Calculated properties

According to r2SCAN, Mn migration by the interstitial mechanism in diamond cubic Si (space group Fd-3m) (path: the lowest for long-range travel, charge +1) (remark: this method missed its lab check) has a migration barrier at a hydrostatic volume change of -1.5% of 0.673 eV, a migration barrier at a hydrostatic volume change of +1.5% of 0.553 eV, a migration barrier at -2% biaxial strain in the (001) plane in the most favourable orientation of 0.700 eV, a migration barrier at +2% biaxial strain in the (001) plane in the most favourable orientation of 0.519 eV, a migration barrier at -1% strain under uniaxial stress along [110] in the most favourable orientation of 0.617 eV and a migration barrier at +1% strain under uniaxial stress along [110] in the most favourable orientation of 0.571 eV.